* InGaZnO4, recoiling O atom, layered, Ga/Zn-ordered structure, axes b < a < c, bonded to 2 Ga and 2 Zn, 182-atom cell at 0 K, kicked along [0.08 1 0.03], 40° from pointing at a bonded neighbour, on a line that passes 0.6 Å from the O atom 3.2 Å ahead: r2SCAN molecular dynamics (remark: this method missed its lab check in oxides; may be off, as a trajectory didn't conserve energy well; may depend on the k-points and the cell's size) E_d (any lasting lattice damage) 16.4 eV, minimum recoil energy to create a vacancy–interstitial pair of either the recoiling atom or another atom 16.4 eV
* GaP in F-43m, cubic, gallium recoil atom, 4 P nearest neighbours, 144-atom supercell at 0 K, initial velocity ~3° from [111] and 3° from the vector to one of those neighbours, aimed to miss the P atom 2.4 Å ahead by 0.1 Å: r2SCAN molecular dynamics (remark: not checked against measurements) E_d (any lasting lattice damage) 13.7 eV, minimum recoil energy to create a vacancy–interstitial pair of either the recoiling atom or another atom 13.7 eV
* AlAs in F-43m, recoiling As atom, bonded to 4 Al, 144-atom cell at 0 K, kicked along [0.32 -0.48 1], 26° from pointing at a bonded neighbour, on a line that passes 1.1 Å from the Al atom 2.2 Å ahead: r2SCAN molecular dynamics (remark: not checked against measurements) E_d (any lasting lattice damage) 18.0 eV, minimum recoil energy to create a vacancy–interstitial pair of either the recoiling atom or another atom 18.0 eV